Simulation summary

aqueous conversion of [NbOF(OH)4]²⁻ (octahedral, singlet) to [NbO2F(OH)2]²⁻ (trigonal bipyramidal, singlet), balanced by liquid water by PBE0-D3(BJ)/SMD//B3LYP-D4 with no outer waters (remark: not checked against measurements) -> standard Gibbs energy change at 25 °C -2.8 kJ/mol
clean (0001) surface of ruthenium, reaction HfCp(NMe2)3 → C11H22HfN3* + H* (by C-H scission; HfCp(NMe2)3 = (cyclopentadienyl)tris(dimethylamido)hafnium) at a full inhibitor layer of acetic acid (bound by AcOH → C2H3O2* + ½ H2; 7.6 per nm²), less one molecule per cell,, 1.57 nm² cell, gas at 10 Pa by transition-state theory on r²SCAN+rVV10 (remark: not checked against measurements; with estimated vibrations) -> Arrhenius activation energy of the reaction from the adsorbed state (250 °C) 1.17 eV, log10 of the prefactor of the reaction from the adsorbed state in s⁻¹ (250 °C) 8.4, log10 of the rate constant of the reaction from the adsorbed state in s⁻¹ (250 °C) -2.9, log10 of the reaction probability per collision (250 °C) -16.8
[Cu(C3H3NS)(H2O)3]+ in water, tetrahedral, singlet, ligand bound by 1 ring N; ligand, in any protonation state: thiazole by ωB97M-V/SMD//B3LYP-D4 with 12 explicit outer waters -> total intrinsic atomic orbital charge on the outer waters 0.22 e
monoclinic HfO2 in P21/c, hydrogen–hydrogen complex (H_i–H_i), net spin 0 μB at charge +2 and 1 μB at charge +1 by DD-r²SCAN (remark: one charge is never the lowest (negative U); the pair isn't bound at some charges) -> mass-weighted displacement ΔQ between the charge states (+2/+1) 2.41 amu^½ Å, largest displacement of an atom between the charge states (+2/+1) 0.20 Å
N-doped amorphous Ga-Zn-O (one N_O, Ga:Zn = 1:2), at an O site originally bonded to Zn at 1.95 Å, Zn at 1.97 Å, Zn at 2.00 Å, Zn at 2.02 Å by DFT (r2SCAN) (remark: a learned potential made the glass; not checked against measurements, and a related check on crystals missed; the RPA puts such levels lower in energy; one site in one model) -> transition level below conduction band (+1/-1) 0.82 eV
the gas-phase dissociative ionization e⁻ + InH(NMe2) → In(NMe2)⁺ + H + 2 e⁻ by ωB97M-V//ωB97X-D3(BJ) (remark: not checked against measurements) -> thermochemical threshold energy at 0 K 7.96 eV
gaseous Ge2H6, name: digermane by ωB97M-V without VV10//ωB97X-D3(BJ) -> dipole moment 0.00 D
the transition state in the aqueous cleavage of the Si-Si bond of SiH(SiH3)2-SiH3 (a cluster model of silicon) by H3PO4, 3 further explicit waters, etchant at 1 mol/L, direct path with no adduct; at this point: Si-O forms, Si-Si breaks and 2 H transfers by B3LYP-D4/C-PCM -> Si-Si distance (bond to the leaving group) 3.407 Å, magnitude of the imaginary frequency 209 cm-1, Si-O distance (forming bond) 1.738 Å, angle between the forming bond and the bond to the leaving group 176 degrees
first transition state in the aqueous cleavage of the Ge-H bond of GeH(GeH3)(OH)-H (a cluster model of germanium) by F⁻, 3 further explicit waters, etchant at 1 mol/L, associative path; at this point: Ge-F forms by ωB97M-V/SMD//B3LYP-D4 -> Ge-H Wiberg bond order (bond to the leaving group) 0.87, intrinsic atomic orbital charge on the central Ge 0.72 e, intrinsic atomic orbital charge on the leaving H -0.18 e, Ge-F Wiberg bond order (forming bond) 0.12
7.4 HCl per nm² adsorbed on hydroxylated wurtzite ZnO(0001) with 5.6 bridging OH per nm², 1.08 nm² cell by r²SCAN+rVV10 (remark: a rebuilt layer, which a real surface needn't reach; from a provisional projection; the polar slab has an unscreened field) -> mean ICOHP of the intact back bonds to O before the modification (lifted surface Zn bonded to 1 Cl of the added atoms) -1.41 eV, mean ICOHP of the intact back bonds to O after the modification (lifted surface Zn bonded to 1 Cl of the added atoms) -1.95 eV
In-site-doped InAs (F-43m) with 5.6×10²⁰ Si atoms per cm³ (3.12% of that sublattice), periodic array of neutral dopants, at the undoped r2SCAN+rVV10 lattice, no spin-orbit coupling by TASK on r²SCAN geometries (remark: not checked against measurements) -> shift of the valence band edge on doping (aligned at the host's cores) -0.059 eV, spectral weight kept by the valence band edge 97 %, share of the valence band edge on Si 0.3 %, shift of the conduction band edge on doping (aligned at the host's cores) -0.137 eV, spectral weight kept by the conduction band edge 95 %, share of the conduction band edge on Si 2.6 %
Ge vacancy near the pseudomorphic Si0.5Ge0.5/Si(001) interface, 7.8 Å into the Si0.5Ge0.5 from interface 1, at a site bonded to 2 Ge + 2 Si by hybrid DFT (HSE06) (remark: one site in one model; a nearby site is lower; a lower state of another sort isn't counted; this method missed its lab check) -> effective correlation energy U (charge -1) 0.13 eV
gaseous WI3, 10 Pa in 100 Pa of N2 by unimolecular rate theory on r²SCAN-D4//PBE0-D3(BJ) (remark: the same calculation in ωB97M-V missed its lab check on main-group rates) -> log10 of an upper bound on the total one-step unimolecular decomposition rate in s⁻¹ (100 °C) -27.1, log10 of an upper bound on the total one-step unimolecular decomposition rate in s⁻¹ (200 °C) -18.8, log10 of an upper bound on the total one-step unimolecular decomposition rate in s⁻¹ (300 °C) -13.5, log10 of an upper bound on the total one-step unimolecular decomposition rate in s⁻¹ (400 °C) -9.8
ZnInGaO4 in R3m, antimony atom occupying a zinc lattice site (Sb_Zn), ordered model, charge +3, no free-carrier scattering, averaged over directions by r²SCAN + T-matrix and Boltzmann transport (remark: this method missed its lab check on dopants that give free carriers; the defect's scattering is probably a little low; the real, disordered material conducts heat much less well) -> threshold defect concentration (lowering the lattice thermal conductivity at 300 K by 10%) 2.2e+19 cm⁻³, threshold defect concentration (lowering the lattice thermal conductivity at 300 K by 50%) 4.6e+20 cm⁻³
fluorite-type CoSi2 in Fm-3m by r²SCAN+rVV10//rev-vdW-DF2 (remark: not checked against measurements) -> harmonic free energy of formation at 200 °C -0.420 eV/atom, harmonic free energy of formation at 300 °C -0.419 eV/atom, harmonic free energy of formation at 400 °C -0.418 eV/atom
GaN(0001) surface with 3/4 ML OH and 1/4 ML H2O atop Ga, after substitution of Cl for 2.9 OH per nm², 1.05 nm² cell by rev-vdW-DF2//r²SCAN+rVV10 (remark: the polar slab has an unscreened field; the starting surface has a lower form) -> shift of the vacuum level from the unmodified surface (against the potential deep in the slab) 0.39 eV